When a surface Rh atom (bonded to 9 Rh, and to Cl and W of the adsorbate; 0.1 Å above the adsorbate-free surface's top heavy atom; one of 2 alike) beside reacted WCl6 (split into Cl5W (on Rh) and Cl (on Rh)) on bare Rh(111) (coverage 1.01 per nm²) is calculated with r²SCAN on r²SCAN+rVV10 geometries (remark: other products may be lower), the Bader charge of Rh (ground state) is 0.02 e and the Bader charge of Rh (with the core hole, counting its charge) is -0.10 e.